We ran HSE06+D3 on fluorite-type strontium chloride (-2.4% uniaxial strain along [110], other dimensions held) and found that its mean distance to the closest neighbouring atom is 2.980 angstrom, its minimum first-shell coordination distance d_min of Cl is 2.980 angstrom and its maximum distance from Cl to its first-shell neighbors is 3.010 angstrom.